First-principles data

Q: What does SG4 give for Hg substituting for In in Cu3In (space group P63/mmc) (1 in 6)?
A: The substitution energy is 0.38 eV.